{"compound": "Ni3PtGeSi3", "space_group": "Pm", "method": "RPBE", "remark": "doubtful: it includes the strain energy of another functional's geometry", "formation energy referenced to the Pm phases of Pt4GeSi3 and Ni4GeSi3 [meV/atom]": -1.225}
{"compound": "Ni2Pt2GeSi3", "space_group": "Pm", "method": "RPBE", "remark": "doubtful: it includes the strain energy of another functional's geometry", "formation energy referenced to the Pm phases of Pt4GeSi3 and Ni4GeSi3 [meV/atom]": 16.83}